DFT results

Task: estimate the optB88-vdW result for ordered NiZr0.5Ti0.5O3 in R3.
Answer: theoretical band gap 1.08 eV

Task: estimate the DFT (LDA) result for ordered Hf0.5Ti0.5IrAuGa in P-4m2 (remark: doubtful: it includes the strain energy of another functional's geometry).
Answer: formation energy -0.51 eV/atom